Crystal	Symmetry	Functional	Result
Pd5Au4Zn	#123	DFT-r2SCAN	formation energy per atom -0.22 eV/atom
Ti3Pt4	#148	DFT-r2SCAN	ε_1 at 633 nm 4.0; optical dielectric constant (imaginary part, 633 nm) 23